DFT results

| compound | symmetry | case | method | remark | result |
|---|---|---|---|---|---|
| Hf6VC7 | C2/m | - | DFT-PBEsol | - | density of states within about 0.4 eV of the Fermi energy 0.239 states/eV per atom |
| K5PdO2Br | P4/mmm | neutral Pd-on-Br antisite, 36-atom cell | DFT-PBEsol | - | net spin magnetic moment per cell 1 μ_B; largest on-site spin moment 0.115 μ_B |
| intermetallic Y6FeSn2 | P-62m | - | hybrid DFT (HSE06) | - | magnetization M 0.12 μB/atom |
| TiCoSn | P63/mmc | (11-20) surface, 8.8 Å film | hybrid DFT (HSE06) | doubtful: it includes the strain energy of another functional's geometry | specific surface energy 1.63 J/m^2 |
| calcium tin sulfide (CaSn2S5) | Pmmn | isolated sheet, 2-layer | r2SCAN+rVV10 | - | cleavage energy 0.25 J/m^2 |
| Zr3RhCo2Ga3 | P-62m | - | PET-OMat-S (machine-learned potential) | without LO-TO splitting | maximum zone-center phonon frequency (no LO-TO splitting) 242 cm-1 |
| Mg4IrZn | I4/mcm | - | DFT (r2SCAN) | - | density of states within about 0.4 eV of the Fermi energy 0.382 states/eV per atom |
| Cd4FeOSe4 | I-4 | (100) facet, film thickness 18.1 Å | DFT-PBEsol | - | density of states within about 0.2 eV of the Fermi energy 0.414 states/eV per atom; near-EF spin polarization -97.24 %; largest on-site spin moment 3.229 μ_B |